DFT (r2SCAN) gives CsRbKAs7 (#1) a volume of 37.5 Å³ per atom.

r2SCAN+rVV10 gives Li2FeSe2 (#72) a volume of 18.5 Å³ per atom.

DFT (r2SCAN) predicts that Al3BO6 (P31m) has a volume of 9.3 Å³ per atom.

r2SCAN+U gives NaMnO2 (#62) a shear modulus of 47.5 GPa and a Young's modulus of 119 GPa.

DFT (r2SCAN) gives LaIrSe3 (#62) a bulk modulus of 83 GPa.

DFT (r2SCAN) gives Mg3TiCu2 (P4/nmm) a volume of 16.9 Å³ per atom.

Measurements on LaCrO3 (Pnma) find a Curie-Weiss temperature of -600 K. r2SCAN+U fit to orders predicts that orthorhombic perovskite LaCrO3 (transition: Néel) has a Curie-Weiss temperature by the fit to orders of -271 K, a magnon bandwidth by the fit to orders of 43 meV and a magnon speed by the fit to orders of 14.9 km/s.

DFT (r2SCAN) predicts that SrCa2(O2)3 (#194) has an electronic permittivity by r2SCAN of 2.82.